Calculated properties

r2SCAN+SOC predicts that the (110) surface of BaCuAs [I41md] (6.2 Å film) (remark: doubtful: it includes the strain energy of another functional's geometry) has a surface formation energy of 0.57 J/m2.
DFT-PBEsol predicts that the (010) surface plane of orthorhombic ScHfAg [Pnma, No. 62] (9.5 Å slab) has a surface formation energy of 1.70 J/m2.
DFT-r2SCAN predicts that the (001) surface of PtCu4 [I4/m] (3.7 Å film) has a surface formation energy of 1.79 J/m2.
MS0 predicts that the (110) surface of Mg3IrAu2 [P4/mmm] (6.6 Å film) (remark: doubtful: it includes the strain energy of another functional's geometry) has a surface formation energy of 1.36 J/m2.
PET-OMat-S (machine-learned potential) gives the (110) surface plane of tetragonal Rh8Pd [I4/mmm, No. 139] (11.4 Å slab) a surface formation energy of 2.46 J/m2.
HISS predicts that the (100) surface plane of tetragonal Ti4Fe [I4/m, No. 87] (3.5 Å slab) (remark: doubtful: it includes the strain energy of another functional's geometry) has a surface formation energy of 2.62 J/m2.
DFT-r2SCAN predicts that the (001) surface plane of orthorhombic Mg5TiIr6 [Immm, No. 71] (13.0 Å slab) has a surface formation energy of 1.83 J/m2.
PET-MAD-S 1.6+D3(BJ) (machine-learned potential) gives the (11-20) surface of KClF6 [R-3] (7.5 Å film) a surface formation energy of 0.16 J/m2.
SevenNet-l3i5 (machine-learned potential) predicts that the (10-10) surface of ZrV2 [P63/mmc] (4.5 Å film) has a surface formation energy of 1.78 J/m2.
PET-OMat-S (machine-learned potential) predicts that the (001) surface plane of orthorhombic TiCo [Cmcm, No. 63] (7.9 Å slab) has a surface formation energy of 2.04 J/m2.
SevenNet-0 (machine-learned potential) predicts that the (110) surface plane of tetragonal PdZn8 [I4/mmm, No. 139] (11.5 Å slab) has a surface formation energy of 0.77 J/m2.
r2SCAN+D3(BJ) gives the (0001) surface plane of hexagonal TaRh3 [P6_3/mmc, No. 194] (19.9 Å slab) a surface formation energy of 3.14 J/m2.
PET-OMat-S (machine-learned potential) gives the (001) surface plane of monoclinic Ti3Nb2C4 [C2/m, No. 12] (6.5 Å slab) a surface formation energy of 1.97 J/m2.
PET-MAD-S 1.6 (machine-learned potential) predicts that the (0001) surface plane of hexagonal Sr3IrN3 [P6_3/m, No. 176] (7.9 Å slab) has a surface formation energy of 0.73 J/m2.
MEAM (force field) predicts that the (110) surface plane of monoclinic V2Pd5 [C2/c, No. 15] (8.7 Å slab) has a surface formation energy of 2.09 J/m2.
DFT-PBEsol gives the (0001) surface of Co3Ni2 [R-3m] (10.0 Å film) a surface formation energy of 2.25 J/m2.